We ran PBE on Cr2 La1 O6 Y1 in R3, rhombohedral and found that its hole mass (harmonic mean over directions) is 5.545 m_e and its largest spin moment on one atom is 2.628 μB. We ran rev-vdW-DF2 on Mo1 S2 Te2 W1 in Cm, monoclinic (ε_biax = -0.75% in the (100) plane) and found that its hole mass (harmonic mean over directions) is 1.747 m_e, its energy relative to the unstrained cell is 1.564 meV/atom and its mean in-plane stress, positive in tension is -1.362 GPa. We ran PBE on O8 Si3 Sn1 in C2/m, monoclinic and found that its hole mass (harmonic mean over directions) is 1.377 m_e. We ran optB86b-vdW on Ba1 Mg1 Se1 Te1 in R3m, rhombohedral and found that its hole mass (harmonic mean over directions) is 0.343 m_e. We ran r2SCAN on Cu1 F4 Sc1 in R-3m, rhombohedral (remark: doubtful) and found that its hole mass (harmonic mean over directions) is 5.605 m_e. When S3 Se1 W2 in P3m1, trigonal (under uniaxial strain of +3% in the [11-20] direction, other dimensions fixed) is calculated with PBE, the hole mass (harmonic mean over directions) is 0.630 m_e. When sarcopside-type Ni3P2O8 is calculated with mBJ (remark: doubtful), the hole mass (harmonic mean over directions) is 2.063 m_e. When Ge4 S1 Se2 Te1 in Pm, monoclinic (ε_biax = +1% in the (001) plane) is calculated with r2SCAN, the hole mass (harmonic mean over directions) is 0.598 m_e. We ran WC on Ga2BP3 in P3m1 and found that its hole mass (harmonic mean over directions) is 0.240 m_e. We ran PBE on KAu3O2 in P-3m1 and found that its hole mass (harmonic mean over directions) is 0.625 m_e, its elastic constant C11 is 22.09 GPa, its elastic constant C12 is 14.50 GPa, its elastic constant C13 is 4.93 GPa and its elastic constant C33 is 9.92 GPa. We ran PBEsol on Ge1 O8 Si1 Zn4 in I-4, tetragonal (remark: doubtful) and found that its hole mass (harmonic mean over directions) is 2.888 m_e. We ran LDA+U on N4 O4 Ta3 V1 in Cm, monoclinic (constrained to the Ta3NbN4O4 lattice) (remark: doubtful) and found that its hole mass (harmonic mean over directions) is 1.417 m_e.